{"compound": "reaction CuCl* → Cu* + Cl* on Al-terminated θ-CuAl2(001) precovered with 15.7 Al per nm²", "system": "A = 1.46 nm²", "method": "rev-vdW-DF2", "remark": "the surface itself rearranges", "Cu-Cl distance in the transition state (breaking bond) [Å]": 2.92, "magnitude of the transition state's imaginary frequency (rigid slab) [cm-1]": 42, "net Bader charge on the adsorbate in the transition state [e]": -2.24, "zero-point correction to the forward barrier [eV]": 0.00}
{"compound": "reaction CuCl* + SiH3* → Cu* + SiH3Cl* on Cu(111)", "method": "rev-vdW-DF2", "remark": "the saddle is only one stage's, and another may be higher; DFT didn't follow the whole path", "Cu-Cl distance in the transition state (breaking bond) [Å]": 3.88, "Cl-Si distance in the transition state (forming bond) [Å]": 2.11, "magnitude of the transition state's imaginary frequency (rigid slab) [cm-1]": 32, "net Bader charge on the adsorbate in the transition state [e]": -0.13, "zero-point correction to the forward barrier [eV]": 0.00}